Simulation summary

| Crystal | Symmetry | Functional | Magnetic moment [μB/atom] |
|---|---|---|---|
| MgIn2GeN4 | I-42m, #121 | r2SCAN | 0.0 |